DFT results

amorphous SiO2 with 4.1 OH per nm², C atom (in C11H24N3Zr; bonded to H, 2 C and Zr; one of 5 alike) of reacted ZrCp(NMe2)3 (turned into C11H24N3Zr (with H from the slab, on O)), coverage 0.69 per nm² / PBEsol ΔSCF on r²SCAN+rVV10 geometries (remark: its lab check passed, but had no case like this; one small patch, and a learned potential made the glass; the surface is metastable, as it has a lower form; other products may be lower) / EB(C 1s) (adsorbate-free surface E_vac = 0, calibrated to one experimental line) 289.78 eV